Simulation summary

With SCAN+rVV10, we obtain for ordered Sc0.5In0.5N (Pmma) a theoretical band gap of 1.21 eV. Calculations on SrAgSBr (P4/nmm) with BEEF-vdW yield a theoretical band gap of 1.10 eV. Calculations on a film with its surfaces parallel to the (10-11) planes of rubidium hexachlorohafnate (Rb2HfCl6) (about 12 Å thick ({111} on the underlying cubic axes), with Cs for the outermost Rb) with r²SCAN yield a theoretical band gap of 4.71 eV. With HSE06, we obtain for Mg2Zn3Ga4 (Fmmm) a theoretical band gap of 0.00 eV.